Computed values

## monoclinic Pt1 Te6 V1 Zr1 [#8]
rVV10 results
net magnetization: 0.2 Bohr magnetons per atom

## monoclinic Co1 Fe2 Mn1 Ni2 [#10], using the MnCoPt2Ni2 cell parameters
HSE06 hybrid DFT results
net magnetization: 2.4 Bohr magnetons per atom

## Cs2FeF5 [P4/mmm]
DFT-LDA results
net magnetization: 0.0 Bohr magnetons per atom

## Cu3Co4Ni5 [Pmm2], at 15 GPa
AM05 results
net magnetization: 0.8 Bohr magnetons per atom

## tetragonal Bi1 Fe1 O4 [#88], under 3 GPa pressure
DFT (PBEsol) results
net magnetization: 0.5 Bohr magnetons per atom

## FeCo3Pt4Ni6 [Pm]
v2-sregTM results
net magnetization: 1.0 Bohr magnetons per atom

## rhombohedral Hf1 O6 Ta1 V2 [#146]
HSE06 hybrid DFT results
net magnetization: 0.1 Bohr magnetons per atom

## cubic Al1 Mn1 [#221], +0.5% isotropic strain within the (110) plane
DFT-LDA results
net magnetization: 0.9 Bohr magnetons per atom

## CoNi5 [P2/m], +1.5% biaxial strain in the (100) plane
DFT (PBEsol) results
net magnetization: 0.8 Bohr magnetons per atom

## tetragonal Co4 Cu1 In5 [#123]
PBEsol+SOC results
net magnetization: 0.1 Bohr magnetons per atom

## tetragonal Cu4 Hg5 Mn1 [#123]
vdW-DF2 results
net magnetization: 0.4 Bohr magnetons per atom

## monoclinic Fe1 O4 P1 [#5]
mBEEF results
net magnetization: 0.0 Bohr magnetons per atom

## tetragonal C1 Cr1 Hf4 N4 [#107]
LAK results
net magnetization: 0.3 Bohr magnetons per atom

## tetragonal Co3 Ge4 La2 Ru1 [#115]
PBEsol+SOC results
net magnetization: 0.1 Bohr magnetons per atom

## cubic Cu3 V1 [#221], using the VIr3 cell parameters
PBEsol+SOC results
net magnetization: 0.8 Bohr magnetons per atom

## rhombohedral Cr1 N2 W1 [#160], up-up-down spin configuration
HSE06 hybrid DFT results
net magnetization: 0.2 Bohr magnetons per atom

## Sc5Co4Ga [P4/mmm], +2.4% uniaxial strain along [100]
DFT-LDA results
net magnetization: 0.0 Bohr magnetons per atom

## orthorhombic Pt2 U1 [#63]
DFT (PBEsol) results
net magnetization: 0.4 Bohr magnetons per atom

## tetragonal Ba1 Fe1 La1 Nb1 O6 [#82]
MS2 results
net magnetization: 0.0 Bohr magnetons per atom

## monoclinic Cu1 Ni1 Pt10 [#10]
HSE06 hybrid DFT results
net magnetization: 0.2 Bohr magnetons per atom

## tetragonal Al2 B2 Fe1 [#127]
HSE06 hybrid DFT results
net magnetization: 0.3 Bohr magnetons per atom

## triclinic Au1 Mn1 Ni4 [#2], using the MnPd4Au cell parameters
r2SCAN meta-GGA results
net magnetization: 0.5 Bohr magnetons per atom

## orthorhombic Co1 Fe2 Pt3 [#65], under 20 GPa pressure
DFT (PBEsol) results
net magnetization: 1.4 Bohr magnetons per atom

## cubic Fe7 In1 N2 [#225], +0.75% isotropic strain within the (001) plane
DFT (PBEsol) results
remark: doubtful
net magnetization: 1.3 Bohr magnetons per atom